{"compound": "beta-silicon nitride", "space_group": "#176", "system": "point defect Y_Si, net charge -2, electron spin 1/2, roughly Cs local symmetry", "method": "r2SCAN on HSE06 geometries", "remark": "this charge is never the stable one", "net spin on all the N atoms [electrons]": 0.32, "net spin on all the Si atoms [electrons]": 0.45, "net spin on all the Y atoms [electrons]": 0.23}
{"compound": "sinoite (disilicon dinitride oxide)", "system": "V_N–V_Si, net charge +1, spin quantum number 1, approx. C1 local symmetry", "method": "r2SCAN on HSE06 geometries", "net spin on all the N atoms [electrons]": 1.77, "net spin on all the O atoms [electrons]": 0.18, "net spin on all the Si atoms [electrons]": 0.05}
{"compound": "wurtzite zinc oxide", "system": "point defect N_O, net charge +2, electron spin 1/2, roughly Cs local symmetry", "method": "PBEsol on HSE06 geometries", "remark": "this charge is never the stable one", "net spin on all the N atoms [electrons]": 0.45, "net spin on all the O atoms [electrons]": 0.43, "net spin on all the Zn atoms [electrons]": 0.12}
{"compound": "monoclinic zirconia", "space_group": "#14", "system": "point defect N_i, q = 0, S = 1/2, approximately C1 symmetry", "method": "PBEsol on HSE06 geometries", "remark": "this charge is never the stable one", "net spin on all the N atoms [electrons]": 0.62, "net spin on all the O atoms [electrons]": 0.37, "net spin on all the Zr atoms [electrons]": 0.01}